Calculations on PtGa2/Cd2SeTe(110) with r2SCAN with HSE06 band edges (remark: this method failed a lab check: a barrier's change between two contacts on one III–V crystal; this method failed a lab check: a barrier's change between two nitrides or other such compounds on Si or Ge) yield an electron barrier of -0.000683 eV and a hole barrier of 1.10 eV.
Calculations on the cubic ThN(100)/tetragonal LaCuOS(001) interface with r2SCAN+rVV10 with HSE06 band edges (remark: this method failed a lab check: a barrier's change between two metals on one substrate) yield an electron barrier of 0.672 eV and a hole barrier of 2.18 eV.
Calculations on the cubic ScPt(110)/NaCl-type KH(110) interface with r2SCAN+rVV10 with HSE06 band edges (remark: this method failed a lab check: a barrier's change between two metals on one substrate) yield an electron barrier of 1.26 eV and a hole barrier of 3.24 eV.
Calculations on CuAu(101) on LaAlO3(10−10) (rhombohedral perovskite structure) with r2SCAN+rVV10 with HSE06 band edges yield an electron barrier of 2.33 eV.